Computed values

Calculations on a nearest-neighbor Ta_Zr–Mg_Zr pair in baddeleyite (zirconium oxide) (charge -1, atom: Ta with 7 O at 1.95 to 2.26 Å, part of the defect) with PBEsol ΔSCF on r2SCAN geometries (remark: such values missed their lab check, which had only other elements; the frozen core may make Ta's shifts 10 to 20% too large) yield a Ta 4f BE shift referenced to the tantalum-on-zirconium defect with charge +1 of -0.48 eV.